Computed values

Calculations on a 2D sheet of InGaS$_2$Se (Cmc2$_1$, orthorhombic) (3-layer stack) with DFT (LDA) (remark: doubtful: the cell may not be fully relaxed) yield a VBM depth below vacuum of 6.5 eV.

Calculations on shandite-type Pd$_3$Pb$_2$Se$_2$ with DFT-r2SCAN yield a mean density of states in a window of roughly ±0.4 eV centred on E$_F$ of 0.344 states/eV per atom.